DFT results

formula & space group & case & theory & remark & result \\
\hline
Si & - & substitutional Nb, q = -1, 2 unpaired spins & PBEsol (partly with r2SCAN force constants) + T-matrix & not checked against measurements; leaves out scattering by the defect's spin or reorientation; from a small supercell, whose images affect the defect strongly & lowest resonant phonon-scattering frequency (sharp or broad, from the scattering phase shifts) 2.0 THz \\
gas-phase dissociative electron attachment e⁻ + CoCp(chd) → Co(chd) + Cp⁻ & - & chd: 1,3-cyclohexadiene & ωB97M-V//ωB97X-D3(BJ) & not checked against measurements; the double hybrid and the other functionals disagree; a ground state's spin is unsure & thermochemical threshold energy at 0 K 2.41 eV \\
(0001) slab in vacuum with 10 cation layers cleaved from bulk wurtzite ZnO (space group P6_3mc) & - & 2×2 supercell, 2 F⁻ adsorbed on the positive surface and as many H⁺ on the negative surface per 36 Å² cell & PBEsol on r2SCAN+rVV10 geometries & not checked against measurements; sensitive to the arrangement of H & vacuum level at the polarization's positive face minus that at its negative face 2.47 eV \\
single Zn adatom on clean NiAl(110) & - & - & r2SCAN+rVV10 & this method missed its lab check on metal adatoms & adsorption energy from the free atom (negative if bound) -1.518 eV \\
ordered Mg$_{0.75}$Cd$_{0.25}$Te & P$\bar{4}$3m, cubic & Sb-on-Mg substitution, ordered alloy & HSE06 hybrid DFT & a charge may not be stable & highest stable charge 2 e \\
W on Hf's site near the interface of monoclinic HfO2(001) on amorphous SiO2 & - & in monoclinic HfO$_{2}$, 1.1 Å from interface 2, at a 7-O coordinated site & HISS & one site in one model; the same calculation in HSE06 missed its lab check & transition level above valence band of monoclinic HfO2 (+2/+1) 3.41 eV; transition level above valence band of monoclinic HfO2 (+1/0) 4.21 eV; transition level above valence band of monoclinic HfO2 (0/-1) 5.75 eV \\
single-layer SnS-type PbSnS$_{2}$ with upper Sn/S and lower Pb/S atoms & - & coherent P → −P switching at fixed lattice parameters, s the all-atom path length & r2SCAN+rVV10 & not checked against measurements & energy relative to the start at s = 0.58 Å 13.2 meV per 4-atom cell; energy relative to the start at s = 0.67 Å 3.6 meV per 4-atom cell; energy relative to the start at s = 0.74 Å 0.0 meV per 4-atom cell \\
amorphous In-Ga oxide (In:Ga = 1:2) & - & O atom (bonded to 2 In and 1 Ga; 2.38 Å from the defect) at interstitial H (charge -1; as a hydroxyl; nearest metals Ga at 2.4 Å, Ga at 2.5 Å, Ga at 2.8 Å, In at 2.9 Å and In at 3.2 Å) & LAK on r2SCAN geometries & such values missed their lab check; a learned potential made the glass; metals trap two of the electrons, and in HSE06 such forms are almost never as stable as charge +1; includes a lasting rearrangement of the glass & quadrupole coupling C_Q of ¹⁷O 5.13 MHz \\
alpha-quartz O$_{2}$Si & P3$_{2}$21, trigonal & complex of an interstitial H atom and a S-on-O substitution, total spin moment of 0 μB in the +1 charge state and 1 μB in the 0 charge state, with a metastable structure in the 0 charge state & HSE06 hybrid DFT & one charge is never the lowest (negative U); such energies were too low in their lab check & vertical photoionization energy (electron release from charge 0) 6.32 eV; vertical emission energy if radiative (hole capture at charge 0) 1.50 eV \\
Al-doped Zn$_{2}$SnO$_{4}$ (P$_{4122}$), 6.25% Al_Zn, 1.5×10²¹ cm⁻³ & - & neutral dopant in a periodic supercell, site coordinated by 6 O, undoped r2SCAN lattice parameters, site symmetry 2, without SOC & LAK on r2SCAN geometries & not checked against measurements & shift of the valence band edge on doping (aligned at the host's cores) -0.082 eV; spectral weight kept by the valence band edge 87 %; share of the valence band edge on Al 0.1 %; shift of the conduction band edge on doping (aligned at the host's cores) -0.081 eV; spectral weight kept by the conduction band edge 100 %; share of the conduction band edge on Al 1.1 % \\
H diffusion along the coincidence interface of Ir(111) with N-terminated WC-type TaN(0001) & - & near-coincidence 16:13 cell, rotated through 13.9°, TaN layer under 2.7% and 2.7% in-plane strain & RPBE & the same calculation in r2SCAN missed its lab check; an idealized interface & migration barrier of the interstitial H (along [-101]) 0.77 eV; migration barrier of the interstitial H (along [1-21]) 0.77 eV \\
SiC & F-43m & C vacancy at the C core of the 30° Shockley partial, Burgers vector 1/6⟨112⟩, line along ⟨110⟩, glide plane (111), core structure: glide set, with its core atoms paired along the line, one defect per 12.3 Å of line & r2SCAN meta-GGA & this method missed its lab check in Si & binding energy to the dislocation (positive if they attract, Fermi level at mid-gap, charge +1 at the core and +2 in the bulk) 2.72 eV; binding energy to the dislocation (positive if they attract, charge +1) 3.16 eV; binding energy to the dislocation (positive if they attract, charge 0) 3.78 eV \\
amorphous In-Ga-Zn-O (In:Ga:Zn = 2:1:3) & - & Zn atom (bonded to 4 O at 1.89 to 2.03 Å), defect-free, melt-quenched sample 6 & r2SCAN meta-GGA & such values missed their lab check; a learned potential made the glass & quadrupole coupling C_Q of ⁶⁷Zn 26.7 MHz; field-gradient asymmetry η 0.34 \\
interstitial H in a non-crystalline In-Ga-Zn mixed oxide (In:Ga:Zn = 10:1:1 by moles of metal) & - & N = 177 atoms, sample 2 & r2SCAN meta-GGA & a learned potential made the glass; the activation energy is too high, to judge by measurements & long-range migration barrier from the deepest site (charge +1) 1.25 eV \\
combined attack of H$_{3}$PO$_{4}$ and H$_{3}$O⁺ on a Si(OSiH$_{3}$)(OH)F-OSiH$_{3}$ cluster representing SiO$_{2}$ with Si–O bond rupture in aqueous medium & - & associative mechanism, 3 additional explicit waters, preformed etchant complex at 1 mol/L & B3LYP-D4/C-PCM & this method missed its lab check & Gibbs energy rise at 25 °C (between the two points that set ωB97M-V's barrier) 65.4 kJ/mol \\
bare Cu(111) & - & surface Cu atom (bonded to H and 9 Cu; 0.1 Å above the adsorbate-free surface's top heavy atom; one of 3 alike) beside the adsorbed product of the step Et* → CH2=CH2* + H* (earlier: Et is adsorbed alone), coverage 1.14 per nm² & r2SCAN+rVV10 & the product may have lower forms & bond length Cu-H 1.73 Å; shortest bond length Cu-Cu 2.49 Å; longest bond length Cu-Cu 2.56 Å \\
bare p(2×2) reconstruction of Ge(100), dimers buckled & - & reaction N2H4 → NHNH2* + H* (dissociative adsorption), surface cell area 1.28 nm² & transition-state theory on rev-vdW-DF2//r2SCAN+rVV10 & r2SCAN+rVV10 missed its lab check on barriers & log10 of the rate of crossing the barrier in s⁻¹ (from the gas at 1 Torr, per free site, 300 °C) 2.1; log10 of the rate of crossing the barrier in s⁻¹ (from the gas at 1 Torr, per free site, 400 °C) 2.1; log10 of the rate constant of crossing the barrier in s⁻¹ (from the adsorbed state, 100 °C) -0.9; log10 of the rate constant of crossing the barrier in s⁻¹ (from the adsorbed state, 200 °C) 1.9; log10 of the rate constant of crossing the barrier in s⁻¹ (from the adsorbed state, 300 °C) 3.7; log10 of the rate constant of crossing the barrier in s⁻¹ (from the adsorbed state, 400 °C) 5.0 \\
Ta-doped anatase TiO$_{2}$ (I41/amd) with 1.56% of the Ti sites substituted (4.6×10²⁰ cm⁻³) & - & periodically repeated neutral dopants, lattice constants fixed at the undoped r2SCAN values, no SOC & r2SCAN meta-GGA & not checked against measurements & Fermi level above the conduction band edge (undoped host with as many electrons in jellium) 0.212 eV \\
AlSc & Pm$\bar{3}$m, cubic & Cl at a vacancy of Al near Al on Sc's site & r2SCAN + defect scattering theory & not checked against measurements; may not be converged with the cell's size; may depend on the cell's size & residual resistivity in the dilute limit 49.9 μΩ cm per at.% \\
a regular Si-Si bond near the interface of SiO2 on relaxed Si0.25Ge0.75(001) & - & 0.7 Å into the Si0.25Ge0.75 from interface 2, at a site bonded to 2 Ge + 1 O + 1 Si & HSE06 hybrid DFT & one site in one model & net spin moment (charge state 0) 0.00 μB; shortest distance across the site, Si-Si (charge state 0) 2.44 Å \\
Ru & P6$_{3}$/mmc, hexagonal & S-F pair (S on the Ru site, F displaced off-centre within a vacant Ru site), separated by 2.58 Å, their lattice sites by 2.65 Å, no host atom adjacent to both, 2 Ru around F, 96-site supercell & RPBE on rescaled r2SCAN geometries & the same calculation in r2SCAN missed its lab check on indium's pairs in Cu and Ag; may include binding to the vacancy beside F; the interaction reaches far, so further shells and periodic images may matter & binding energy (positive if they attract) 1.332 eV \\
amorphous In-Ga-Zn-O (In:Ga:Zn = 3:2:1) & - & O atom (bonded to 3 In and 1 Zn; 3.37 Å from the defect) at an O vacancy holding one H (charge +1; as H on metal; the missing O was bonded to 1 In, 1 Ga and 2 Zn; nearest metals Ga at 1.9 Å, Zn at 2.3 Å, In at 2.5 Å, Zn at 2.6 Å and Ga at 3.2 Å) & HSE06 on r2SCAN geometries & such values missed their lab check; a learned potential made the glass; includes a lasting rearrangement of the glass & quadrupole coupling C_Q of ¹⁷O -2.57 MHz \\
m-HfO$_{2}$ & - & complex of an interstitial N atom and a Sn-on-Hf substitution, energetically preferred configuration in each charge state & HSE06 hybrid DFT & not checked against measurements & relaxation volume (charge 0) 2.5 Å³ \\
vitreous TiSi$_{2}$O$_{6}$ & - & reaction Si-O + H2O → Si-OH + H-O of one molecule with one Si-O bond, single typical site: bond length 1.61 Å, Si under attack with 4 O neighbors, departing O with 2 Si neighbors and a bond angle of 155° & rev-vdW-DF2 on r2SCAN+rVV10 geometries & not checked against measurements; a learned potential made the glass; other bonds change too; the search is unsure in glasses with a metal & energy of the molecule beside the bond before it reacts (relative to the free gas and the empty glass) -0.45 eV \\